Calculated properties

Crystal, Symmetry, Case, Method, Remark, Result
Ga₂InAs₃, "C222₁, #20", "Pb(In), 1 in 4", HSE06, -, calculated gap between the highest occupied and lowest unoccupied levels 0.000 eV
In₇AsSb₆, "I4̄m2, #119", "Cd(In) (site 2 of 4), 1 in 14", HSE06, -, calculated gap between the highest occupied and lowest unoccupied levels 0.000 eV
Ag2HgSnS3Te, Cm, "neutral Te vacancy, 32-atom cell", OFR2, -, calculated gap between the highest occupied and lowest unoccupied levels 0.092 eV
NiO, Fm-3m, "Br substituting for O, 1 in 16", r²SCANh, not the ground state; doubtful: the cell's symmetry or starting geometry may have kept it from a lower structure, calculated gap between the highest occupied and lowest unoccupied levels 0.000 eV
AlGa₂AsSb₂, "Pm, #6", "Mg(Ga) (site 1 of 4), 1 in 8", BEEF-vdW, -, calculated gap between the highest occupied and lowest unoccupied levels 0.000 eV
InLaF₆, "Fm3̄m, #225", "S(F), 1 in 24", DD-r²SCANH, -, calculated gap between the highest occupied and lowest unoccupied levels 6.066 eV; total spin magnetic moment of the cell 1 μ_B; largest single-site spin moment (m_max) 0.713 μ_B
Sn₂GeSeTe₂, "P3m1, #156", "neutral Sn(Te) (site 3 of 4), 48-atom cell", PBEsol, -, calculated gap between the highest occupied and lowest unoccupied levels 0.000 eV
wurtzite-stannite CZGeS, "Pmn2₁, #31", "Pt(Cu), 1 in 8", HISS, -, calculated gap between the highest occupied and lowest unoccupied levels 1.525 eV; total spin magnetic moment of the cell 1 μ_B; largest single-site spin moment (m_max) 0.479 μ_B
Hg₂CuBSe₄, "I4̄, #82", "Al(B), 1 in 5", r2SCAN, -, calculated gap between the highest occupied and lowest unoccupied levels 0.051 eV
ordered In₀.₅Al₀.₅O, "R3̄m, #166", "neutral V(In), 28-atom cell", HSE12s, -, calculated gap between the highest occupied and lowest unoccupied levels 0.000 eV
zincblende magnesium selenide, -, "Rh(Mg), 12.5% Rh", rSCAN, -, calculated gap between the highest occupied and lowest unoccupied levels 0.759 eV
GaIn₇P₄As₄, "R3m, #160", "neutral V(P) (site 1 of 4), 48-atom cell", HSE06, -, calculated gap between the highest occupied and lowest unoccupied levels 0.000 eV; largest single-site spin moment (m_max) 0.080 μ_B
In3Ga3P5As, Pm, "Ge substituting for Ga (site 1 of 3), 1 in 6", r²SCAN+SOC, -, calculated gap between the highest occupied and lowest unoccupied levels 0.000 eV
strontium tin oxide, "Imma, #74", "Ag(Sn), 12.5% Ag", HSE06, -, calculated gap between the highest occupied and lowest unoccupied levels 1.455 eV; total spin magnetic moment of the cell 1 μ_B; largest single-site spin moment (m_max) 0.331 μ_B
Ga₃As₂Sb, "R3, #146", "neutral V(Ga) (site 1 of 4), 24-atom cell", r2SCAN, -, calculated gap between the highest occupied and lowest unoccupied levels 0.000 eV
ZnTl₂MgF₆, "Fm3̄m, #225", "Cu(Zn), 1 in 4", B3PW91, -, calculated gap between the highest occupied and lowest unoccupied levels 2.897 eV; total spin magnetic moment of the cell 1 μ_B; largest single-site spin moment (m_max) 0.860 μ_B
ordered PbS₀.₅Se₀.₅, "Pmmm, #47", "neutral Se(Pb) (next to 6 Se), 24-atom cell", HSE03, -, calculated gap between the highest occupied and lowest unoccupied levels 0.000 eV
Ca3Cu2Zn2P4, P-3m1, "Ge substituting for P (3-fold site), 1 in 12", HSE06, -, calculated gap between the highest occupied and lowest unoccupied levels 0.000 eV
MgBa₂Ge₂O₇, "P4̄2₁m, #113", "B(Ge), 1 in 4", PBE0, -, calculated gap between the highest occupied and lowest unoccupied levels 3.098 eV; total spin magnetic moment of the cell 1 μ_B; largest single-site spin moment (m_max) 0.604 μ_B
ordered Sn₀.₁₂₅Ge₀.₁₂₅Si₀.₇₅, "Pmm2, #25", "neutral V(Ge), 32-atom cell", GFN1-xTB (tight binding), -, calculated gap between the highest occupied and lowest unoccupied levels 0.000 eV
Sn₄Ge₃Si₅, "Pm, #6", -, optB88-vdW, -, calculated gap between the highest occupied and lowest unoccupied levels 0.000 eV
barium bismuth oxide, "R3, #146", "Se(Bi) (site 2 of 2), 1 in 8", mBEEF, -, calculated gap between the highest occupied and lowest unoccupied levels 0.366 eV
chalcopyrite-type zinc silicon diphosphide, -, "Mg(Zn), 1 in 8", optB88-vdW, -, calculated gap between the highest occupied and lowest unoccupied levels 1.396 eV
AlMgNO, "Pca2₁, #29", "Cu(Mg), 1 in 8", PBEsol, -, calculated gap between the highest occupied and lowest unoccupied levels 0.161 eV
TiZrBa₂N₄, "P4mm, #99", "O(N) (next to 1 Zr), 1 in 16", PBE0, -, calculated gap between the highest occupied and lowest unoccupied levels 0.000 eV
L12 SnPd₃, "Pm3̄m, #221", "Ga(Sn), 1 in 8", HSE06, -, calculated gap between the highest occupied and lowest unoccupied levels 0.000 eV
α-AgGaO2, R-3m, "Pb substituting for Ga, 1 in 13", PBEsol, -, calculated gap between the highest occupied and lowest unoccupied levels 0.000 eV
InGaBAs3, P1, "Fe substituting for Ga (site 2 of 2), 1 in 4", PBE0, doubtful: the cell isn't fully relaxed, calculated gap between the highest occupied and lowest unoccupied levels 0.000 eV; total spin magnetic moment of the cell 3.5 μ_B; largest single-site spin moment (m_max) 3.313 μ_B
Zn₅Hg₃S₅Se₃, "P3m1, #156", "I(Se) (next to 4 Hg), 1 in 9", r2SCAN, "doubtful: the moment doesn't fit the electron count, so bands are partly filled on this k-mesh", calculated gap between the highest occupied and lowest unoccupied levels 0.000 eV
YScN2, Cmmm, "C substituting for N (site 4 of 4), 1 in 24", PBEsol, -, calculated gap between the highest occupied and lowest unoccupied levels 0.000 eV
Sn₇Fe₃, "Im3̄m, #229", "neutral Bᵢ, 40-atom cell", PBEsol, -, calculated gap between the highest occupied and lowest unoccupied levels 0.000 eV
BaLi₂SiSSe₃, "Cm, #8", "Cl(S), 1 in 8", r²SCAN+D3(BJ), -, calculated gap between the highest occupied and lowest unoccupied levels 1.110 eV